Calculated properties

When magnesium zinc oxide (Mg$_3$ZnO$_4$) in Pm$\bar{3}$m, no. 221 is calculated with MACE-MPA-0+D3(BJ) (machine-learned potential), the energy of mixing ΔE$_{mix}$ (reference states: ZnO and MgO, both in space group Fm$\bar{3}$m) is -5.295 meV/atom.